bare (110) face of InP, Cl atom (bonded to Hf; one of 2 alike) of intact adsorbed HfCl4, surface coverage 0.68 nm⁻² by PBEsol ΔSCF on r2SCAN+rVV10 geometries (remark: not checked against measurements) → Cl 2p3/2 core-level shift (CLS) from the line of Cl bound to Hf in gas-phase HfCl4 -2.52 eV
α-cristobalite SiO2(101) with 4.9 F per nm², ligand transfer F* + AlCl(CH3)2 → Cl* + AlF(CH3)2, which hands Cl to a top Si atom (originally bonded to 3 O and 1 F), 1.63 nm² cell by ωB97M-V//r2SCAN+rVV10 (remark: not checked against measurements; the by-product is still bonded) → final-state energy before desorption, relative to the separated reactants -0.04 eV, desorption energy (E_des) of the gas-phase product 0.33 eV
OH-terminated amorphous Al2O3 (7.2 OH nm⁻²), reaction [C6H4N3]* + MoCl5 → Cl* + [C6H4N3]MoCl4 at a full inhibitor layer of benzotriazole (bound by benzotriazole + OH* → C6H4N3* + H2O; 3.6 per nm²), 1.11 nm² slab cell, gas phase at 10 Pa by transition-state theory on optB88-vdW//r2SCAN+rVV10 (remark: not checked against measurements; from a constrained structure, not a true saddle; one patch of a glass that a learned potential made; the slab has a lower form; with estimated vibrations) → lg(r_net / s⁻¹) per site, competing pathways excluded, T = 250 °C -17.2, lg(r_net / s⁻¹) per site, competing pathways excluded, T = 400 °C -13.9, lg(r_net / s⁻¹) per site, competing pathways excluded, T = 550 °C -11.8
bare Mo(110), ordered monolayer of the phosphonic acid C8H19O3P (R-PO(OH)2 → RPO3H* + ½ H2, R = octyl), 4.77 molecules per nm², 1 per cell by rev-vdW-DF2 → gauche defect count of the molecular tails 0 per cell, average number of molecule–surface bonds 3 per molecule, mean bonding distance between oxygen in the molecule and molybdenum in the surface 2.27 angstrom
an isolated pair of neutral Al and Pt atoms, lowest electronic state found, head-on collision, by centre-of-mass energy by scalar-relativistic Hartree-Fock (remark: not checked against measurements) → distance of closest approach at 300 eV 0.798 angstrom, distance of closest approach at 1000 eV 0.564 angstrom, distance of closest approach at 3000 eV 0.393 angstrom
single gas-phase pair of neutral N and In atoms, pair potential normalized to the Coulomb repulsion of the bare nuclei, lowest electronic state obtained by scalar-relativistic r2SCAN (remark: not checked against measurements) → screening function Φ(R = 1 Å) 0.0106, screening function Φ(R = 1.1 Å) 0.00722, screening function Φ(R = 1.2 Å) 0.00478, screening function Φ(R = 1.3 Å) 0.00302, screening function Φ(R = 1.4 Å) 0.00178, screening function Φ(R = 1.5 Å) 0.000938
InGaZnO4 in a low-density amorphous state at 5.24 g/cm³, O atom (bonded to 2 Ga and 1 Zn; 2.62 Å from the defect) at an O vacancy holding one H (charge -1; as H on metal; the missing O was bonded to 1 Ga and 2 Zn; nearest metals Zn at 1.6 Å, Ga at 1.7 Å, Zn at 2.1 Å, Zn at 2.8 Å and Zn at 3.7 Å) by r2SCAN (remark: such values missed their lab check; a learned potential made the glass; it may ionize in a larger cell; metals trap two of the electrons, and in HSE06 such forms are almost never as stable as charge +1; the sign means little, as η is near 1) → nuclear quadrupole coupling constant C_Q of ¹⁷O -5.26 MHz, quadrupolar asymmetry 1
isolated TiO2(110) slab of 3 cation planes built from the α-PbO2-like Pbcn phase, indices based on a 4.5 × 5.5 × 4.9 Å unit cell, bare surfaces by r2SCAN+rVV10 (remark: not checked against measurements) → average cation Bader charge in cation layer 1 from the surface (averaged over both surfaces) 2.30 e, average cation Bader charge in cation layer 2 from the surface (averaged over both surfaces) 2.35 e